First-principles data

Compound & Symmetry & Functional & Result \\
\hline
MgInSi & P2₁/m & r²SCAN & formation energy from the elements 0.0 eV/atom \\
Pd₆Ag₅Bi & Immm & r²SCAN & real part of the dielectric function at 633 nm -8.3; absorptive part ε2 of the complex permittivity for 633 nm light 17 \\
Cs₄La₃PaSe₈ & R3̄m & HSE06 & computed bandgap 0.0 eV \\
LiZnVF₆ & P321 & r2SCAN+U & splitting between the top valence band and the next same-spin band 0.00 eV; depth of the opposite-spin valence-band top below the VBM 2.50 eV \\